{"formula": "AuSi₂P₃", "sg": "Imm2, No. 44", "xc": "GGA-PBEsol", "GH [GPa]": 46.01, "VRH-averaged elastic modulus E [GPa]": 120.2, "Hill-averaged Poisson ratio": 0.306, "polycrystalline longitudinal sound velocity [km s⁻¹]": 5.704, "polycrystalline transverse sound velocity [km s⁻¹]": 3.014, "elastic Debye temperature θD [K]": 376.5}
{"formula": "CuAgHgGeS₄", "sg": "I4̄, No. 82", "xc": "DFT-LDA", "GH [GPa]": 23.61, "VRH-averaged elastic modulus E [GPa]": 64.42, "highest zone-center phonon frequency of the computed cell [1/cm]": 368.0, "alloy formation enthalpy from the I4̄2m parent compounds Cu₂HgGeS₄ and Ag₂HgGeS₄ [meV per atom]": -1.535, "Hill-averaged Poisson ratio": 0.364, "polycrystalline longitudinal sound velocity [km s⁻¹]": 4.340}
{"formula": "CdCo₃O₄", "sg": "P4̄m2, No. 115", "xc": "PET-OMat-S (machine-learned potential)", "remark": "not the ground state", "GH [GPa]": 25.99, "VRH-averaged elastic modulus E [GPa]": 72.57, "elastic stiffness constant C11 [GPa]": 173.4, "elastic stiffness constant C12 [GPa]": 77.88, "elastic stiffness constant C13 [GPa]": 107.9, "elastic stiffness constant C33 [GPa]": 120.7}
{"formula": "In₃Ga₂AsBi₄", "sg": "R3m, No. 160", "xc": "GGA-PBEsol", "GH [GPa]": 16.01, "VRH-averaged elastic modulus E [GPa]": 42.46, "elastic stiffness constant C11 [GPa]": 63.60, "elastic stiffness constant C12 [GPa]": 31.97, "elastic stiffness constant C13 [GPa]": 25.93, "elastic stiffness constant C33 [GPa]": 70.82}
{"formula": "MoAuSe4", "sg": "P2/m", "xc": "SevenNet-0 (machine-learned potential)", "GH [GPa]": 14.19, "VRH-averaged elastic modulus E [GPa]": 37.63, "highest zone-center phonon frequency of the computed cell [1/cm]": 215.5, "Hill-averaged Poisson ratio": 0.326, "polycrystalline longitudinal sound velocity [km s⁻¹]": 2.791, "polycrystalline transverse sound velocity [km s⁻¹]": 1.418}
{"formula": "ZrTa2NbB4", "sg": "Pmm2", "xc": "PET-MAD-S 1.6 (machine-learned potential)", "GH [GPa]": 175.7, "VRH-averaged elastic modulus E [GPa]": 417.4, "Hill-averaged Poisson ratio": 0.188, "polycrystalline longitudinal sound velocity [km s⁻¹]": 6.641, "polycrystalline transverse sound velocity [km s⁻¹]": 4.117, "elastic Debye temperature θD [K]": 593.6}
{"formula": "CdPb2SSe2", "sg": "Cmc21", "xc": "PET-MAD-S 1.6 (machine-learned potential)", "GH [GPa]": 13.53, "VRH-averaged elastic modulus E [GPa]": 33.80, "highest zone-center phonon frequency of the computed cell [1/cm]": 252.6, "Hill-averaged Poisson ratio": 0.249, "polycrystalline longitudinal sound velocity [km s⁻¹]": 2.400, "polycrystalline transverse sound velocity [km s⁻¹]": 1.388}
{"formula": "V3Si5Ge", "sg": "C2", "xc": "MACE-MPA-0 (machine-learned potential)", "GH [GPa]": 139.7, "VRH-averaged elastic modulus E [GPa]": 343.1, "highest zone-center phonon frequency of the computed cell [1/cm]": 396.1, "alloy formation enthalpy from the P6222 parent compounds VGe₂ and VSi₂ [meV per atom]": 14.47, "Hill-averaged Poisson ratio": 0.228, "polycrystalline longitudinal sound velocity [km s⁻¹]": 8.715}
{"formula": "KBC", "sg": "P63/mmc", "xc": "PET-MAD-S 1.6 (machine-learned potential)", "GH [GPa]": 112.2, "VRH-averaged elastic modulus E [GPa]": 258.4, "elastic stiffness constant C11 [GPa]": 404.3, "elastic stiffness constant C12 [GPa]": 40.25, "elastic stiffness constant C13 [GPa]": -9.15, "elastic stiffness constant C33 [GPa]": 288.1}
{"formula": "TiAsPS6", "sg": "R3", "xc": "PET-OMAD-S+D3(BJ) (machine-learned potential)", "GH [GPa]": 21.54, "VRH-averaged elastic modulus E [GPa]": 48.48, "elastic stiffness constant C11 [GPa]": 61.23, "elastic stiffness constant C12 [GPa]": 9.04, "elastic stiffness constant C13 [GPa]": 3.07, "elastic stiffness constant C33 [GPa]": 44.69}
{"formula": "Au2LiZn4", "sg": "R-3m", "xc": "PET-MAD-S 1.6 (machine-learned potential)", "GH [GPa]": 11.89, "VRH-averaged elastic modulus E [GPa]": 33.60, "elastic stiffness constant C11 [GPa]": 136.9, "elastic stiffness constant C12 [GPa]": 88.46, "elastic stiffness constant C13 [GPa]": 40.69, "elastic stiffness constant C33 [GPa]": 56.34}
{"formula": "IrPtNi₂Ge₂", "sg": "P4mm, No. 99", "xc": "PET-OMat-S (machine-learned potential)", "GH [GPa]": 56.42, "VRH-averaged elastic modulus E [GPa]": 154.7, "elastic stiffness constant C11 [GPa]": 244.5, "elastic stiffness constant C12 [GPa]": 178.0, "elastic stiffness constant C13 [GPa]": 159.9, "elastic stiffness constant C33 [GPa]": 327.8}
{"formula": "Pd₂P₄SO₁₁", "sg": "P2, No. 3", "xc": "MACE-MPA-0 (machine-learned potential)", "GH [GPa]": 22.77, "VRH-averaged elastic modulus E [GPa]": 55.17, "highest zone-center phonon frequency of the computed cell [1/cm]": 1100, "Hill-averaged Poisson ratio": 0.212, "polycrystalline longitudinal sound velocity [km s⁻¹]": 4.407, "polycrystalline transverse sound velocity [km s⁻¹]": 2.665}
{"formula": "K₂InH₅", "sg": "P4/mmm, No. 123", "xc": "PET-MAD-S 1.6+D3(BJ) (machine-learned potential)", "GH [GPa]": 10.09, "VRH-averaged elastic modulus E [GPa]": 24.97, "elastic stiffness constant C11 [GPa]": 27.40, "elastic stiffness constant C12 [GPa]": 3.18, "elastic stiffness constant C13 [GPa]": 9.44, "elastic stiffness constant C33 [GPa]": 54.44}
{"formula": "Eu₃Mg₂Cu₂P₄", "sg": "P3̄m1, No. 164", "xc": "MACE-MPA-0 (machine-learned potential)", "GH [GPa]": 44.18, "VRH-averaged elastic modulus E [GPa]": 108.3, "elastic stiffness constant C11 [GPa]": 133.1, "elastic stiffness constant C12 [GPa]": 41.98, "elastic stiffness constant C13 [GPa]": 35.86, "elastic stiffness constant C33 [GPa]": 104.3}
{"formula": "CaHfSb", "sg": "P4/nmm, No. 129", "xc": "PET-OMat-S (machine-learned potential)", "GH [GPa]": 33.57, "VRH-averaged elastic modulus E [GPa]": 85.07, "elastic stiffness constant C11 [GPa]": 102.2, "elastic stiffness constant C12 [GPa]": 58.19, "elastic stiffness constant C13 [GPa]": 32.60, "elastic stiffness constant C33 [GPa]": 99.86}
{"formula": "hexagonal perovskite CsMgCl₃", "xc": "GGA-PBEsol", "GH [GPa]": 7.02, "VRH-averaged elastic modulus E [GPa]": 18.43, "elastic stiffness constant C11 [GPa]": 29.06, "elastic stiffness constant C12 [GPa]": 9.94, "elastic stiffness constant C13 [GPa]": 4.35}
{"formula": "SrCa₂PbTeSe₃", "sg": "Pm, No. 6", "xc": "PET-MAD-S 1.6 (machine-learned potential)", "GH [GPa]": 28.29, "VRH-averaged elastic modulus E [GPa]": 70.33, "highest zone-center phonon frequency of the computed cell [1/cm]": 222.3, "alloy formation enthalpy from the P2/m parent compounds SrCa₂PbTe₄ and SrCa₂PbSe₄ [meV per atom]": 20.95, "Hill-averaged Poisson ratio": 0.243, "polycrystalline longitudinal sound velocity [km s⁻¹]": 4.019}
{"formula": "PoTe₃Cl₄", "sg": "Cm, No. 8", "xc": "rVV10", "GH [GPa]": 11.48, "VRH-averaged elastic modulus E [GPa]": 29.25, "highest zone-center phonon frequency of the computed cell [1/cm]": 269.3, "alloy formation enthalpy from the C2/m parent compounds PoCl and TeCl [meV per atom]": -2.299, "Hill-averaged Poisson ratio": 0.274}
{"formula": "pyrite-type MgO₂", "xc": "r²SCAN", "GH [GPa]": 95.33, "VRH-averaged elastic modulus E [GPa]": 235.0, "elastic stiffness constant C11 [GPa]": 275.2, "elastic stiffness constant C12 [GPa]": 82.13, "elastic stiffness constant C44 [GPa]": 94.54, "Hill-averaged Poisson ratio": 0.233}
{"formula": "ZnGa₂S₂Te₂", "sg": "C2, No. 5", "xc": "PET-OMAD-S+D3(BJ) (machine-learned potential)", "GH [GPa]": 25.11, "VRH-averaged elastic modulus E [GPa]": 63.55, "Hill-averaged Poisson ratio": 0.265, "polycrystalline longitudinal sound velocity [km s⁻¹]": 3.896, "polycrystalline transverse sound velocity [km s⁻¹]": 2.202, "elastic Debye temperature θD [K]": 252.8}
{"formula": "NaAgCdPbO4", "sg": "I-4", "xc": "MACE-MPA-0 (machine-learned potential)", "GH [GPa]": 15.60, "VRH-averaged elastic modulus E [GPa]": 43.08, "highest zone-center phonon frequency of the computed cell [1/cm]": 490.8, "alloy formation enthalpy from the I4̄2m parent compounds Ag₂CdPbO₄ and Na₂CdPbO₄ [meV per atom]": -4.419, "Hill-averaged Poisson ratio": 0.381}
{"formula": "In₂AlGaN₂Sb₂", "sg": "Pm, No. 6", "xc": "PET-OMat-S (machine-learned potential)", "GH [GPa]": 11.97, "VRH-averaged elastic modulus E [GPa]": 32.50, "Hill-averaged Poisson ratio": 0.358, "polycrystalline longitudinal sound velocity [km s⁻¹]": 3.147, "polycrystalline transverse sound velocity [km s⁻¹]": 1.481, "elastic Debye temperature θD [K]": 175.1}
{"formula": "Sr₂ZnO₃", "sg": "Pnma, No. 62", "xc": "MACE-MPA-0 (machine-learned potential)", "GH [GPa]": 46.73, "VRH-averaged elastic modulus E [GPa]": 117.9, "Hill-averaged Poisson ratio": 0.261, "polycrystalline longitudinal sound velocity [km s⁻¹]": 5.236, "polycrystalline transverse sound velocity [km s⁻¹]": 2.978, "elastic Debye temperature θD [K]": 398.2}
{"formula": "NbPd₆Ga", "sg": "P4/mmm, No. 123", "xc": "MACE-MPA-0 (machine-learned potential)", "GH [GPa]": 79.57, "VRH-averaged elastic modulus E [GPa]": 207.8, "elastic stiffness constant C11 [GPa]": 261.2, "elastic stiffness constant C12 [GPa]": 140.0, "elastic stiffness constant C13 [GPa]": 140.9, "elastic stiffness constant C33 [GPa]": 242.2}
{"formula": "Mo₃IrAgAl₃", "sg": "P3m1, No. 156", "xc": "PET-OMAD-S (machine-learned potential)", "GH [GPa]": 56.69, "VRH-averaged elastic modulus E [GPa]": 152.3, "elastic stiffness constant C11 [GPa]": 256.3, "elastic stiffness constant C12 [GPa]": 123.6, "elastic stiffness constant C13 [GPa]": 106.1, "elastic stiffness constant C33 [GPa]": 273.7}
{"formula": "MgCdZn₂O₄", "sg": "Pmm2, No. 25", "xc": "r2SCAN+rVV10", "GH [GPa]": 33.36, "VRH-averaged elastic modulus E [GPa]": 92.39, "Hill-averaged Poisson ratio": 0.385, "polycrystalline longitudinal sound velocity [km s⁻¹]": 5.721, "polycrystalline transverse sound velocity [km s⁻¹]": 2.476}
{"formula": "K₂Na₂SeTe", "sg": "P4mm, No. 99", "xc": "GGA-PBEsol", "GH [GPa]": 10.98, "VRH-averaged elastic modulus E [GPa]": 27.84, "elastic stiffness constant C11 [GPa]": 37.36, "elastic stiffness constant C12 [GPa]": 6.48, "elastic stiffness constant C13 [GPa]": 14.72}
{"formula": "HfZrNiS₄", "sg": "Cm, No. 8", "xc": "GGA-PBEsol", "GH [GPa]": 45.44, "VRH-averaged elastic modulus E [GPa]": 114.7, "highest zone-center phonon frequency of the computed cell [1/cm]": 387.9, "alloy formation enthalpy from the Cm parent compounds Zr₂NiS₄ and Hf₂NiS₄ [meV per atom]": 2.823, "Hill-averaged Poisson ratio": 0.262, "polycrystalline longitudinal sound velocity [km s⁻¹]": 4.892}
{"formula": "double perovskite Ba2ScTaO6", "sg": "Fm-3m", "xc": "PET-OMAD-S (machine-learned potential)", "GH [GPa]": 94.52, "VRH-averaged elastic modulus E [GPa]": 235.3, "elastic stiffness constant C11 [GPa]": 289.8, "elastic stiffness constant C12 [GPa]": 85.62, "elastic stiffness constant C44 [GPa]": 89.79, "Hill-averaged Poisson ratio": 0.245}
{"formula": "Au3InSnBi", "sg": "R3", "xc": "PET-OMAD-S (machine-learned potential)", "GH [GPa]": 9.66, "VRH-averaged elastic modulus E [GPa]": 27.92, "elastic stiffness constant C11 [GPa]": 92.74, "elastic stiffness constant C12 [GPa]": 77.44, "elastic stiffness constant C13 [GPa]": 76.21, "elastic stiffness constant C33 [GPa]": 117.6}
{"formula": "CsLaTl₂I₆", "sg": "R3, No. 146", "xc": "SevenNet-0 (machine-learned potential)", "GH [GPa]": 1.58, "VRH-averaged elastic modulus E [GPa]": 4.45, "elastic stiffness constant C11 [GPa]": 11.80, "elastic stiffness constant C12 [GPa]": 9.31, "elastic stiffness constant C13 [GPa]": 7.34, "elastic stiffness constant C33 [GPa]": 8.47}